PET-OMat-S (machine-learned potential) gives half-Heusler TiCoSb [F-43m] a formation energy from the elements of -0.66 eV atom⁻¹. BEEF-vdW predicts that Sr2RuAlO6 [Fm-3m] (+2% biaxial strain in the (001) plane) (remark: not the ground state) has a calculated E_gap of 0.00 eV. LDA gives MnNbS4 [P2/m, #10] (remark: doubtful: it relaxed to a cell whose proportions differ from the given one's by over 8%) a formation energy from the elements of -0.90 eV atom⁻¹. r2SCAN gives MnPd4Au [P-1, #2] a DOS near E_F (about ±0.4 eV) of 0.749 states/eV per atom and a highest spin magnetic moment among all atomic sites of 4.317 μ_B. SevenNet-l3i5 (machine-learned potential) gives In3Ga4Sb4As3 [R3m, #160] (remark: without LO-TO splitting) a highest optical phonon frequency at Γ of 211 cm^-1. rev-vdW-DF2 predicts that H3Se2 [P1, #1] (at 3 GPa) has a calculated minimum vertical band gap of 2.069 eV. r2SCAN gives KAgO2 [Pmmm, #47] (-1% biaxial strain in the (001) plane) a mean atomic volume of 15.4 Å^3/atom. PBEsol gives ZnInGaSe3Te [P1, #1] (+1.2% uniaxial strain along [100]) an average electron effective mass of 0.12 mₑ. HSE06 gives InSnBi [Pnma, #62] (+1.5% biaxial strain in the (010) plane) a DOS near E_F (about ±0.4 eV) of 0.487 states/eV per atom. PBEsol predicts that Pb3S2Br2 [C2/m, #12] (remark: doubtful) has a static dielectric constant of 35.3. r2SCAN predicts that Nb2Fe3Co [P63/mmc, #194] has a magnetic moment of 1.07 μB per atom. r2SCAN-L gives SnZrS3Te [P3m1, #156] a DOS near E_F (about ±0.2 eV) of 0.263 states/eV per atom. PBEsol gives BaOsFeO6 [P-31m, #162] a mean atomic volume of 14.3 Å^3/atom. HSE06 gives Pb5CdSeTe5 [P3m1, #156] (-2.4% biaxial strain in the (0001) plane) a calculated minimum vertical band gap of 1.119 eV, a hole conductivity effective mass (directional harmonic mean) of 0.176 mₑ, a strain energy E_s of 8.156 meV per atom and an average in-plane normal stress (+ tensile, − compressive) of -1.649 GPa. PET-MAD-S 1.6 (machine-learned potential) gives AuAg4 [I4/mmm, #139] a lowest optical-branch frequency at the BZ center (negative for an imaginary mode) of 53.41 cm^-1. LDA gives LuFeNO [P4/mmm, #123] (spins up-up-down-down) a calculated E_gap of 0.00 eV. r2SCAN gives Ga4N3P [R3m, #160] (at 2 GPa) a DOS near E_F (about ±0.2 eV) of 0.049 states/eV per atom. r2SCAN gives SnCd4Se4Te [R3m, #160] a cell parameter a of 4.119 Å, a cell parameter along the c axis of 50.50 Å, a density of 6.793 g cm⁻³, a mean nearest-neighbour (NN) spacing of 2.882 Å, a d_min(Se–first shell) of 2.827 Å and a maximum first-shell Se–neighbour separation r_max of 2.966 Å. PBEsol predicts that ZrNbMnFe [F-43m, #216] has a formation energy from the elements of -0.15 eV atom⁻¹. WC gives Sc4FePt [P4/mmm, #123] (remark: doubtful: it includes the strain energy of another functional's geometry) a formation energy from the elements of -0.44 eV atom⁻¹. HSE06@PBE predicts that Sr2BiSbO6 [C2/m, #12] has a calculated minimum vertical band gap of 3.825 eV. rev-vdW-DF2 predicts that In3GaSe3S [R3m] (+2.4% shear strain between [11-20] and [0001]) (remark: doubtful: the gap is so narrow that the bands may be inverted) has an average electron effective mass of 0.06 mₑ. r2SCAN predicts that PdSn3 [Pmmn, #59] (+1% biaxial strain in the (001) plane, other dimensions held) has a strain energy E_s of 1.959 meV per atom and an average in-plane normal stress (+ tensile, − compressive) of 1.347 GPa. PBEsol gives AlB2-type CrB2 [P6/mmm] (+1% biaxial strain in the (0001) plane) a magnetic moment of 0.15 μB per atom. WC predicts that CsScS2 [R-3m, #166] has an average electron effective mass of 0.52 mₑ. WC predicts that Cd3Zn3Se5Te [P3m1] (-0.8% biaxial strain in the (0001) plane) has an average electron effective mass of 0.07 mₑ. HSE06 gives RaMgPH [P3m1, #156] a mean atomic volume of 22.6 Å^3/atom. HSE06+D3(BJ) gives C6H10INO2 [P-1, #2] (at 4 GPa) (remark: doubtful) an average electron effective mass of 3.06 mₑ. HSE12s gives UPdSb2 [P4/nmm, #129] (+1% biaxial strain in the (001) plane) a calculated E_gap of 0.00 eV. HSE06 gives BaFeSeO6 [P312, #149] (on the lattice of BaFeTeO6) a magnetic moment of 0.22 μB per atom. r2SCAN gives Ba3SrRh2O9 [P-3m1] a mean atomic volume of 15.6 Å^3/atom. PBEsol gives NbMnGaC [P-6m2, #187] (on the lattice of VMnGaC) a DOS near E_F (about ±0.2 eV) of 0.601 states/eV per atom, a spin polarisation of the electronic states near the Fermi level of -4.60 % and a highest spin magnetic moment among all atomic sites of 0.908 μ_B.